Relaxed structures from a DFT study of the reaction O-SiH2I* + N2O → O-SiHI(OH)* + N2 (oxidant's insertion; following O-H* + SiH2I2 → O-SiH2I* + HI; the grafted Si is bonded to one O of the surface) on α-cristobalite SiO2(101) with 4.9 single silanols per nm²

They can include metastable forms, forms that only their symmetry keeps from distorting, and reference structures, such as a clean host or a free molecule. Many lattices were held, and may come from another functional. Learned potentials proposed many of the starting structures, and made any amorphous part.

A slab (17 H, 1 I, 65 O and 33 Si atoms), relaxed in r2SCAN+rVV10 with the first 40 atoms held:
116
Lattice="12.8567 0 0 -2.0524 12.6918 0 0 0 22.5" pbc="T T F"
H 7.08 2.814 6
H 3.353 5.987 6
H -0.375 9.16 6
H 8.755 12.333 6
H 1.73 0.184 6.474
H 10.859 3.357 6.474
H 7.132 6.53 6.474
H 3.405 9.703 6.474
O 5.86 1.102 7.332
O 2.133 4.275 7.332
O 11.262 7.448 7.332
O 7.535 10.621 7.332
Si 6.589 2.542 7.355
Si 2.862 5.715 7.355
Si -0.866 8.888 7.355
Si 8.264 12.061 7.355
Si 2.254 0.294 7.843
O 9.266 0.518 7.774
Si 11.383 3.467 7.843
O 5.539 3.691 7.774
Si 7.656 6.64 7.843
O 1.812 6.864 7.774
Si 3.929 9.813 7.843
O 10.942 10.037 7.774
O 0 2.816 7.898
O 9.129 5.989 7.898
O 5.402 9.162 7.898
O 1.675 12.335 7.898
Si 5.232 0.017 8.345
O 2.383 1.84 8.29
Si 1.505 3.19 8.345
O 11.512 5.013 8.29
Si 10.634 6.363 8.345
O 7.785 8.186 8.29
Si 6.907 9.536 8.345
O 4.058 11.358 8.29
O 7.806 2.577 8.414
O 4.078 5.75 8.414
O 0.351 8.923 8.414
O 9.48 12.096 8.414
Si 10.775 11.238 8.846
Si 9.111 1.722 8.85
O 10.411 2.679 8.864
Si 5.378 4.891 8.856
O 6.679 5.85 8.864
Si 1.649 8.062 8.851
O 2.95 9.024 8.869
O -0.769 12.184 8.871
O 5.209 0.617 9.841
O 1.565 3.856 9.81
O 10.694 7.019 9.814
O 6.89 10.179 9.835
O 1.451 7.461 10.338
O 10.523 10.661 10.332
O 8.964 1.151 10.354
O 5.21 4.302 10.352
O 0.281 2.084 11.219
O 9.268 5.315 11.192
Si 4.676 0.44 11.349
Si 0.952 3.557 11.266
Si 10.044 6.733 11.255
O 5.527 8.517 11.324
Si 6.315 9.929 11.326
O 1.884 11.698 11.522
O -0.143 4.692 11.62
O 9.018 7.922 11.612
O 3.645 1.623 11.711
Si 11.106 10.803 11.83
O 5.311 11.116 11.777
Si 9.537 1.371 11.856
Si 5.741 4.515 11.872
Si 1.978 7.608 11.861
O -0.276 10.138 11.879
O 11.016 0.761 12.048
O 3.458 6.999 12.031
O 7.216 3.888 12.073
O 9.631 2.934 12.246
O 5.876 6.083 12.23
O 5.944 0.552 12.339
Si 8.753 4.285 12.339
O 2.083 9.168 12.28
O -1.563 12.347 12.267
Si 12.566 1.07 12.353
O 2.116 3.651 12.38
O 11.213 6.735 12.374
Si 4.979 7.418 12.388
O 7.538 9.946 12.384
Si 1.211 10.515 12.374
Si -0.348 5.84 12.746
O 8.545 0.57 12.838
Si 3.419 2.794 12.821
O 0.947 6.81 12.824
Si 8.822 9.044 12.764
O 10.125 10.01 12.842
Si 5.164 12.357 12.801
O 4.714 3.759 12.863
O -0.078 1.752 13.816
O 8.952 5.002 13.794
O 5.037 7.999 13.897
O 1.167 11.022 13.941
H 0.831 1.753 14.156
H 9.846 4.938 14.162
O -0.719 5.155 14.176
O 8.504 8.328 14.187
O 3.023 2.179 14.262
H 8.719 7.39 14.261
H 5.902 8.197 14.272
O 4.864 11.86 14.318
H -0.327 4.295 14.369
H 0.734 10.424 14.559
H 3.646 1.574 14.716
H 2.077 12.141 14.806
O 4.608 0.167 15.283
Si 4.149 12.63 15.567
I 7.106 2.184 15.855
H 4.394 11.832 16.775

A slab (17 H, 1 I, 65 O and 33 Si atoms), relaxed in r2SCAN+rVV10 with the first 40 atoms held:
116
Lattice="12.8567 0 0 -2.0524 12.6918 0 0 0 22.5" pbc="T T F"
H 7.08 2.814 6
H 3.353 5.987 6
H -0.375 9.16 6
H 8.755 12.333 6
H 1.73 0.184 6.474
H 10.859 3.357 6.474
H 7.132 6.53 6.474
H 3.405 9.703 6.474
O 5.86 1.102 7.332
O 2.133 4.275 7.332
O 11.262 7.448 7.332
O 7.535 10.621 7.332
Si 6.589 2.542 7.355
Si 2.862 5.715 7.355
Si -0.866 8.888 7.355
Si 8.264 12.061 7.355
Si 2.254 0.294 7.843
O 9.266 0.518 7.774
Si 11.383 3.467 7.843
O 5.539 3.691 7.774
Si 7.656 6.64 7.843
O 1.812 6.864 7.774
Si 3.929 9.813 7.843
O 10.942 10.037 7.774
O 0 2.816 7.898
O 9.129 5.989 7.898
O 5.402 9.162 7.898
O 1.675 12.335 7.898
Si 5.232 0.017 8.345
O 2.383 1.84 8.29
Si 1.505 3.19 8.345
O 11.512 5.013 8.29
Si 10.634 6.363 8.345
O 7.785 8.186 8.29
Si 6.907 9.536 8.345
O 4.058 11.358 8.29
O 7.806 2.577 8.414
O 4.078 5.75 8.414
O 0.351 8.923 8.414
O 9.48 12.096 8.414
Si 9.108 1.721 8.849
Si 10.774 11.239 8.849
O 10.41 2.676 8.864
Si 5.379 4.891 8.853
O 6.679 5.848 8.865
Si 1.65 8.066 8.859
O 2.954 9.021 8.867
O -0.771 12.185 8.869
O 5.271 0.63 9.837
O 1.545 3.818 9.831
O 10.674 7.014 9.817
O 6.913 10.166 9.831
O 8.93 1.149 10.347
O 5.195 4.296 10.345
O 10.508 10.681 10.34
O 1.454 7.519 10.368
O 0.134 2.099 11.226
O 9.218 5.329 11.198
Si 4.62 0.38 11.287
Si 0.89 3.533 11.273
Si 10.005 6.744 11.255
O 5.485 8.52 11.299
Si 6.279 9.929 11.296
O 1.768 11.66 11.274
O 3.595 1.587 11.609
O -0.143 4.722 11.623
O 8.983 7.941 11.603
O 5.283 11.152 11.649
Si 9.437 1.372 11.868
Si 5.695 4.513 11.872
Si 1.934 7.68 11.911
O -0.338 10.174 11.939
Si 11.047 10.826 11.856
O 10.898 0.725 12.099
O 7.17 3.901 12.104
O 3.411 7.073 12.111
O 9.577 2.937 12.241
O 5.796 6.078 12.235
Si 8.713 4.297 12.349
Si 1.164 10.597 12.34
O -1.639 12.378 12.3
O 5.768 0.393 12.424
Si 12.444 1.078 12.368
O 2.043 3.531 12.411
O 11.169 6.739 12.377
Si 4.953 7.448 12.404
O 2.02 9.237 12.362
O 7.465 9.946 12.394
O 8.377 0.629 12.826
Si 3.395 2.715 12.759
O 4.657 3.719 12.833
Si -0.38 5.864 12.751
O 0.895 6.853 12.838
Si 8.758 9.053 12.762
O 10.044 10.038 12.847
Si 5.084 12.291 12.779
O -0.216 1.782 13.828
O 8.924 5.002 13.805
O 1.237 11.262 13.838
O 5.106 8.045 13.898
H 0.915 12.169 13.933
H 0.663 1.719 14.223
O 3.108 1.967 14.18
H 9.823 4.951 14.164
O -0.753 5.155 14.17
H 5.999 8.206 14.23
O 8.42 8.325 14.174
O 4.947 11.59 14.223
H -0.394 4.275 14.332
H 8.703 7.409 14.283
H 3.852 1.869 14.8
H 2.316 10.93 15.234
Si 4.357 11.712 15.727
O 2.989 10.901 15.941
I 6.064 1.458 16.14
H 5.346 11.264 16.71

A slab (17 H, 1 I, 65 O and 33 Si atoms), relaxed in r2SCAN+rVV10 with the first 40 atoms held:
116
Lattice="12.8567 0 0 -2.0524 12.6918 0 0 0 22.5" pbc="T T F"
H 7.08 2.814 6
H 3.353 5.987 6
H -0.375 9.16 6
H 8.755 12.333 6
H 1.73 0.184 6.474
H 10.859 3.357 6.474
H 7.132 6.53 6.474
H 3.405 9.703 6.474
O 5.86 1.102 7.332
O 2.133 4.275 7.332
O 11.262 7.448 7.332
O 7.535 10.621 7.332
Si 6.589 2.542 7.355
Si 2.862 5.715 7.355
Si -0.866 8.888 7.355
Si 8.264 12.061 7.355
Si 2.254 0.294 7.843
O 9.266 0.518 7.774
Si 11.383 3.467 7.843
O 5.539 3.691 7.774
Si 7.656 6.64 7.843
O 1.812 6.864 7.774
Si 3.929 9.813 7.843
O 10.942 10.037 7.774
O 0 2.816 7.898
O 9.129 5.989 7.898
O 5.402 9.162 7.898
O 1.675 12.335 7.898
Si 5.232 0.017 8.345
O 2.383 1.84 8.29
Si 1.505 3.19 8.345
O 11.512 5.013 8.29
Si 10.634 6.363 8.345
O 7.785 8.186 8.29
Si 6.907 9.536 8.345
O 4.058 11.358 8.29
O 7.806 2.577 8.414
O 4.078 5.75 8.414
O 0.351 8.923 8.414
O 9.48 12.096 8.414
Si 9.111 1.722 8.846
O 10.409 2.68 8.864
Si 5.379 4.893 8.853
O 6.679 5.851 8.866
Si 1.649 8.065 8.851
O 2.955 9.019 8.869
Si 10.776 11.237 8.852
O -0.773 12.188 8.868
O 5.252 0.619 9.848
O 1.54 3.84 9.819
O 10.674 7.023 9.815
O 6.91 10.165 9.832
O 8.95 1.144 10.343
O 1.444 7.475 10.342
O 10.528 10.662 10.339
O 5.201 4.317 10.354
O 0.149 2.128 11.232
O 9.188 5.37 11.197
Si 9.994 6.772 11.25
Si 4.609 0.392 11.313
Si 0.889 3.568 11.266
O 5.463 8.552 11.32
Si 6.275 9.956 11.297
O 1.75 11.682 11.32
O 3.613 1.622 11.645
O -0.16 4.749 11.606
O 8.982 7.979 11.592
O 5.289 11.187 11.645
Si 9.462 1.402 11.858
Si 5.694 4.529 11.884
Si 1.925 7.663 11.875
Si 11.069 10.832 11.856
O -0.324 10.171 11.97
O 10.917 0.764 12.122
O 7.168 3.92 12.125
O 3.4 7.042 12.092
O 9.589 2.973 12.199
Si 8.714 4.321 12.345
O 5.807 6.102 12.25
O 2.058 9.221 12.278
O -1.632 12.39 12.256
O 5.775 0.414 12.442
Si 12.475 1.095 12.372
O 2.055 3.618 12.385
O 11.152 6.758 12.38
Si 4.929 7.447 12.379
O 7.455 9.97 12.4
Si 1.185 10.584 12.376
Si -0.394 5.883 12.742
O 8.387 0.679 12.817
Si 3.374 2.762 12.772
O 4.651 3.755 12.847
O 0.886 6.869 12.83
Si 8.759 9.085 12.756
O 10.045 10.062 12.848
Si 5.105 12.335 12.772
O -0.146 1.776 13.833
O 8.946 5.002 13.808
O 5.048 8.057 13.899
O 1.281 11.195 13.869
H 9.853 4.955 14.146
H 0.758 1.722 14.179
O 2.996 2.103 14.208
O -0.763 5.176 14.163
H 5.951 8.148 14.237
O 8.391 8.351 14.162
O 5.044 11.654 14.231
H 8.76 7.473 14.316
H -0.358 4.322 14.355
H 1.816 10.678 14.497
H 3.569 1.422 14.587
H 3.749 9.144 14.821
O 3.34 9.893 15.3
Si 4.384 11.115 15.595
H 5.46 10.72 16.513
I 5.129 0.2 16.649

A slab (17 H, 1 I, 65 O and 33 Si atoms), relaxed in r2SCAN+rVV10 with the first 40 atoms held:
116
Lattice="12.8567 0 0 -2.0524 12.6918 0 0 0 22.5" pbc="T T F"
H 7.08 2.814 6
H 3.353 5.987 6
H -0.375 9.16 6
H 8.755 12.333 6
H 1.73 0.184 6.474
H 10.859 3.357 6.474
H 7.132 6.53 6.474
H 3.405 9.703 6.474
O 5.86 1.102 7.332
O 2.133 4.275 7.332
O 11.262 7.448 7.332
O 7.535 10.621 7.332
Si 6.589 2.542 7.355
Si 2.862 5.715 7.355
Si -0.866 8.888 7.355
Si 8.264 12.061 7.355
Si 2.254 0.294 7.843
O 9.266 0.518 7.774
Si 11.383 3.467 7.843
O 5.539 3.691 7.774
Si 7.656 6.64 7.843
O 1.812 6.864 7.774
Si 3.929 9.813 7.843
O 10.942 10.037 7.774
O 0 2.816 7.898
O 9.129 5.989 7.898
O 5.402 9.162 7.898
O 1.675 12.335 7.898
Si 5.232 0.017 8.345
O 2.383 1.84 8.29
Si 1.505 3.19 8.345
O 11.512 5.013 8.29
Si 10.634 6.363 8.345
O 7.785 8.186 8.29
Si 6.907 9.536 8.345
O 4.058 11.358 8.29
O 7.806 2.577 8.414
O 4.078 5.75 8.414
O 0.351 8.923 8.414
O 9.48 12.096 8.414
Si 10.777 11.239 8.85
Si 9.108 1.721 8.851
O 10.41 2.676 8.865
Si 5.377 4.891 8.855
O 6.68 5.848 8.867
Si 1.648 8.067 8.853
O 2.957 9.016 8.869
O -0.772 12.189 8.867
O 5.276 0.634 9.835
O 1.548 3.836 9.821
O 10.664 7.01 9.822
O 6.915 10.161 9.835
O 10.546 10.668 10.342
O 8.934 1.154 10.354
O 5.18 4.307 10.35
O 1.424 7.511 10.355
O 0.143 2.114 11.21
O 9.214 5.322 11.206
Si 4.629 0.362 11.283
Si 0.894 3.549 11.261
Si 10.003 6.737 11.262
O 5.525 8.484 11.296
Si 6.299 9.909 11.304
O 1.8 11.632 11.253
O 3.592 1.556 11.614
O -0.15 4.729 11.608
O 8.981 7.93 11.628
O 5.279 11.109 11.671
Si 9.44 1.37 11.878
Si 5.668 4.491 11.885
Si 1.92 7.664 11.888
Si 11.081 10.841 11.86
O -0.303 10.197 11.99
O 10.909 0.751 12.113
O 7.152 3.894 12.1
O 3.396 7.033 12.052
O 9.55 2.933 12.271
O 5.763 6.051 12.289
O -1.632 12.398 12.272
O 5.788 0.389 12.412
Si 12.462 1.097 12.361
O 2.058 3.572 12.384
Si 8.69 4.297 12.355
O 11.168 6.731 12.383
Si 4.929 7.429 12.371
O 2.044 9.211 12.351
O 7.485 9.943 12.4
Si 1.215 10.6 12.36
O 8.394 0.591 12.831
Si 3.364 2.687 12.752
O 4.641 3.677 12.838
Si -0.382 5.855 12.752
O 0.896 6.847 12.84
Si 8.792 9.063 12.774
O 10.067 10.055 12.84
Si 5.086 12.271 12.78
O -0.168 1.807 13.813
O 8.875 5.017 13.808
O 5.13 8.129 13.823
O 1.341 11.361 13.794
H 0.737 1.763 14.158
O 3.005 1.962 14.166
H 9.771 4.994 14.174
O -0.732 5.134 14.168
O 8.526 8.373 14.22
O 4.892 11.622 14.243
H 3.334 1.061 14.285
H -0.418 4.229 14.29
H 8.545 7.408 14.259
H 4.478 7.991 14.521
H 1.723 10.868 14.536
H 6.81 9.357 15.068
O 6.608 10.07 15.692
Si 5.283 10.97 15.662
I 3.27 9.644 16.349
H 5.427 12.004 16.69
